We ran RPBE on Rh at the Σ13 (510)[001] symmetric tilt grain boundary in bcc Mo (one solute atom per 0.76 nm²) (remark: only its sign in r2SCAN was checked against measurements) and found that its Rice-Wang change in the work of separation per solute atom (negative if embrittling) (solute at its most stable site on either fracture surface) is -0.81 eV.
We ran DFT-r2SCAN on interfacial In in the Ru(0001)/Ti-TiN(111) coincidence interface (Ti-terminated TiN) (one solute atom per 1.01 nm², with TiN strained 0.3% and 0.3% to fit a 16:13 surface-cell match at 13.9° rotation) (remark: this method missed its lab check; an idealized interface, with no sites tried inside the TiN; the conductor would break within itself first) and found that its Rice-Wang change in the work of separation per solute atom (negative if embrittling) (solute on the Ru fracture surface) is -1.73 eV and its change in the work of separation per area (solute on the Ru fracture surface) is -0.27 J/m².
When As at the Σ5 (310)[001] symmetric tilt grain boundary in fcc Cu (one solute atom per 0.81 nm²) is calculated with RPBE (remark: only its sign in r2SCAN was checked against measurements), the Rice-Wang change in the work of separation per solute atom (negative if embrittling) (solute at its most stable site on either fracture surface) is -0.96 eV.